{"formula": "clean GaSb(110) surface", "case": "etch step *Ga + *SbH2 + HCl(g) → *Ga-Cl + SbH3(g) (HCl turning SbH2 into SbH3; once the site has reacted with 2 HCl), 1.58 nm² cell", "xc": "r2SCAN+rVV10", "length of the newly formed Ga–Cl bond in the product [Å]": 2.17}